First-principles data

crystal  space group  case  theory  remark  result
CoRuP2  P63/mmc  (10-12) surface, no spin  r2SCAN meta-GGA  perhaps lowered by a distortion  surface energy 1.06 J/m2
NaTl5Sr9O12  P31m, #157  -  r²SCAN+rVV10  -  formation energy -2.31 eV/atom